DFT results

Q: What does rev-vdW-DF2 give for a free-standing 2D crystal of 1T-HfS₂ in P3̄m1, No. 164 (3 monolayers)?
A: The calculated smallest direct gap is 1.900 eV.

Q: What does r2SCAN give for Hf₃ZrNi₆ in Cm, No. 8?
A: The mean distance from Zr to its 15 nearest neighbours is 2.968 Å and the mean distance from Hf to its 15 nearest neighbours is 2.953 Å.

Task: estimate the PBEsol result for CaZrSiGeO7 in P1.
Answer: bulk modulus 137 GPa

Q: What does HSE06 give for a neutral N interstitial in U2N2S in P-3m1 (30-atom cell)?
A: The net spin moment of the cell is 21 μB and the largest spin moment on one atom is 1.520 μB.

Task: estimate the mBEEF result for Pb at the Ga position (Pb_{Ga}) in InMn₂GaO₆ in R3, No. 146 (1 in every 4 substituted).
Answer: net spin moment of the cell 31 μB and largest spin moment on one atom 4.129 μB

Task: estimate the OFR2 result for a neutral Kr interstitial in Ir2Al3 in P-3m1 (45-atom cell, Al-rich) (remark: doubtful: it includes the strain energy of another functional's geometry).
Answer: formation energy 4.12 eV

Q: What does rev-vdW-DF2 give for the (1 0 1) Sc₂HfRu₃ surface in P4/mmm, No. 123 (slab thickness = 12.1 Å)?
A: The density of states within about 0.2 eV of the Fermi level is 0.690 states/eV per atom.

Task: estimate the r2SCAN result for the (112̄0) Mo₂CoNiSi₂ surface in R3m, No. 160 (slab thickness = 7.7 Å).
Answer: mean distance to the nearest neighbour 2.323 Å, distance between the film's outermost nuclei 6.042 Å and shortest distance between two atoms 2.248 Å

Task: estimate the rMS-RPBEl result for the (1 0 0) Ga₂SbS₄ surface in I4/m, No. 87 (slab thickness = 10.8 Å).
Answer: work function 5.47 eV

Q: What does PBEsol give for Ba substituting for Cs in CsScTl2Cl6 in R3 (1 in 4)?
A: The calculated widest gap near the Fermi level is 3.587 eV and the calculated gap between filled and empty levels is 0.000 eV.

Task: estimate the PBEsol result for Sb at the Se position (Sb_{Se}) in Ag₃NO₃Se in R3c, No. 161 (1 in every 4 substituted) (remark: doubtful).
Answer: substitution energy -0.73 eV

Task: estimate the PBEsol result for the (0 1 0) Rh₅Cu surface in C2/m, No. 12 (slab thickness = 5.6 Å).
Answer: density of states within about 0.2 eV of the Fermi level 1.830 states/eV per atom

Task: estimate the PBEsol+SOC result for the (1 1 0) TiCo₂Al₃ surface in P4/mmm, No. 123 (slab thickness = 4.0 Å).
Answer: net magnetic moment 0.30 μB/atom

Task: estimate the r2SCAN result for Cu₂CdSnBi₂ in P4̄m2, No. 115.
Answer: volume 23.4 Å³/atom

Q: What does HSE12s give for the (1 0 0) RuIr₂Cu₂Al₄ surface in I4̄m2, No. 119 (slab thickness = 4.0 Å)?
A: The electron affinity is 4.30 eV.

Task: estimate the r2SCAN result for a neutral F interstitial (Fᵢ) in Cs₃IrF₆ in C2/m, No. 12 (30-atom host supercell).
Answer: largest shift of a host atom 0.544 Å

Q: What does LDA give for V₁₂Mo₂SiGe in Fm3̄, No. 202?
A: The density of states within about 0.4 eV of the Fermi level is 0.989 states/eV per atom.

Task: estimate the MACE-MPA-0 (machine-learned potential) result for Mn substituting for Fe (site 1 of 3) in Ti4Fe3Pd in P4/mmm (1 in 12).
Answer: substitution energy -0.15 eV

Task: estimate the PBEsol result for Pt₃Ni₄ in R3̄m, No. 166.
Answer: lattice constant a 2.644 Å and lattice constant c 44.19 Å

Task: estimate the r2SCAN result for the (1 1 0) WSnS₃Se surface in Imm2, No. 44 (slab thickness = 10.2 Å).
Answer: calculated band gap 0.00 eV

Q: What does HSE06 give for Hf3Te in I-4?
A: The density of states within about 0.4 eV of the Fermi level is 0.482 states/eV per atom.

Task: estimate the HSE06 result for Bi at the Se position (Bi_{Se}) in MgSe in P4₂/mnm, No. 136 (1 in every 16 substituted).
Answer: substitution energy 3.74 eV

Task: estimate the HSE06 result for LuInTeSe in Cm.
Answer: density 6.454 g/cm³, mean distance to the nearest neighbour 2.921 Å, lattice constant a 7.236 Å, lattice constant b 12.54 Å, lattice constant c 9.022 Å and β of the conventional cell 110.5 °

Q: What does DD-PBE0+SOC give for a neutral S-on-Te antisite defect (S_{Te}) (next to 4 Cd) in PbCd₅S₃Te₃ in Cm, No. 8 (36-atom host supercell)?
A: The calculated widest gap near the Fermi level is 1.484 eV and the calculated gap between filled and empty levels is 1.484 eV.

Q: What does r2SCAN give for Mg₃HfCo₈ in P3m1, No. 156?
A: The density of states within about 0.4 eV of the Fermi level is 0.827 states/eV per atom, the spin polarisation near the Fermi level is -56.75 % and the largest spin moment on one atom is 1.723 μB.

Task: estimate the MVS result for BaSrPdGa in R3m, No. 160.
Answer: density of states within about 0.2 eV of the Fermi level 1.043 states/eV per atom and mean Fermi velocity 2.921 10⁵ m/s

Task: estimate the HSE06 result for Zn at the Al position (Zn_{Al}) (site 2 of 2) in Ga₃Al₂P₂As₃ in Cm, No. 8 (1 in every 6 substituted) (remark: doubtful: it includes the strain energy of another functional's geometry).
Answer: substitution energy 1.63 eV

Task: estimate the PBEsol result for a neutral Sn-site vacancy (V_{Sn}) (next to 2 Ge and 2 Si) in Sn₂Ge₅Si in Pm, No. 6 (32-atom host supercell).
Answer: density of states within about 0.4 eV of the Fermi level 0.264 states/eV per atom

Q: What does LDA give for the (112̄0) CrZrCN surface in R3m, No. 160 (slab thickness = 6.3 Å) (remark: not the ground state)?
A: The work function is 3.59 eV.

Task: estimate the r2SCAN result for N substituting for O (site 1 of 4) in TiI2O7 in Cmc21 (1 in 28).
Answer: net spin moment of the cell 1 μB and largest spin moment on one atom 0.664 μB

Q: What does r2SCAN give for neutral H in an interstitial position (Hᵢ) in ZrVO₄ in P2/c, No. 13 (24-atom host supercell)?
A: The net spin moment of the cell is 5 μB and the largest spin moment on one atom is 1.432 μB.

Task: estimate the PBEsol result for K₃YCl₆ in R3̄, No. 148.
Answer: lattice constant a 7.755 Å and lattice constant c 18.45 Å